Calculated properties

| formula | space group | system | method | E_strained − E_unstrained [meV per atom] | uniaxial stress (+ tensile, − compressive) [GPa] |
|---|---|---|---|---|---|
| spinel ZnGa2O4 | Fd-3m | +0.8% uniaxial strain along [001] | DFT (r2SCAN) | 0.308 | 1.267 |